Formula; Space group; Case; Functional; Volume [Å3/atom]
Ti2ZrHfGe4; Pmm2; 2 + 2 superlattice; PET-MAD-S 1.6 (machine-learned potential); 17.3
Ag3Li; P6_3/mmc; -; PET-MAD-S 1.6 (machine-learned potential); 16.7
GaScO3; P6_3/mmc; -; LDA; 10.7
ordered Mg0.25Cd0.75Se; P-43m; -; MACE-MPA-0 (machine-learned potential); 29.4
ordered Si0.5Ge0.5O2; Pmma; 2 + 2 superlattice; rigid-ion Morse (force field); 18.9
In2AlGaSSe3; P3m1; 1 + 1 superlattice; PET-OMat-S+D3(BJ) (machine-learned potential); 26.0
half-Heusler lanthanum platinum bismuthide; -; -; PBE; 28.2
SnMnCu2Se2S2; Fmm2; 1 + 1 superlattice; PBE; 22.4